Calculated properties

1. Sr$_{5}$Si$_{4}$, (010)-cut slab, thickness ~7 Å, Ca replacing the outermost Sr atoms: DFT-HSE06 theoretical E$_{gap}$ 0.0 eV
2. zinc-blende GaN, substitutional F on the N site, 1/16 substitution: DFT-r2SCAN substitution energy 0.4 eV
3. Ba$_{2}$Ca$_{7}$ [P-31m]: r2SCAN-L density of states N(E) averaged over approximately E$_{F}$ ± 0.2 eV 1.356 states/eV per atom
4. Ba$_{2}$Au$_{5}$As$_{3}$ [C222], substitutional Zn on the Au site (site 4 of 4), 1/15 substitution: PET-OMAD-S (machine-learned potential) substitution energy -0.2 eV
5. ordered Mg$_{0.2}$Cd$_{0.8}$S [R3m], (11-20) surface plane, 8.2 Å slab: EV93 electron affinity 3.4 eV
6. rhombohedral KNbO$_{3}$, substitutional Ni on the Nb site, doped with 11.1% nickel: DFT-PBEsol (remark: doubtful) net spin magnetization integrated over the cell 0.995 Bohr magnetons
7. Sc$_{5}$Pd$_{2}$Au [I4/mcm]: HSE12s density of states N(E) averaged over approximately E$_{F}$ ± 0.4 eV 0.752 states/eV per atom
8. Mg2LaPt2 [P2/m], Ca substituting for Mg, 1 in 12: DFT-r2SCAN lattice parameter a 4.248 Å, lattice parameter b 4.280 Å, unit cell dimension c 5.941 Å, mean dopant-site bond length (CN = 8) 2.967 Å, relative change in volume per atom 1.648 %
9. NbAu2 [P6/mmm], (10-10) surface, 8.0 Å film: DFT (LDA) (remark: doubtful: it includes the strain energy of another functional's geometry) γ$_{surf}$ 2.4 J/m²
10. In$_{4}$AlGaP$_{4}$Sb$_{2}$ [Cm]: PET-OMAD-S (machine-learned potential) V/N 26 A^3/atom
11. Al [I4/mmm], substitutional Pb, 1/36 substitution: DFT-HSE06 substitution energy 1.5 eV
12. CaTlSCl [R3m], free-standing 2D crystal, number of layers: 1: optB88-vdW electron effective mass 1.01 m_e
13. MnNi$_{2}$Zn [Fm-3m], (110) surface plane, 6.0 Å slab: r2SCAN+rVV10 net spin moment 1.2 μB per atom
14. Mg$_{3}$Zr [P6$_{3}$/mmc]: rSCAN density of states N(E) averaged over approximately E$_{F}$ ± 0.4 eV 0.599 states/eV per atom
15. InSn$_{5}$O$_{3}$F$_{3}$Br$_{3}$ [P1], near configuration: DFT-HSE06 (remark: doubtful: it includes the strain energy of another functional's geometry) pair binding energy (negative = bound) -0.779 eV
16. Sr$_{2}$Pt$_{3}$AuGe$_{4}$ [P-4m2], neutral vacancy on the Pt sublattice (5-fold site), 30-site supercell: r2SCAN+SOC density of states N(E) averaged over approximately E$_{F}$ ± 0.4 eV 0.416 states/eV per atom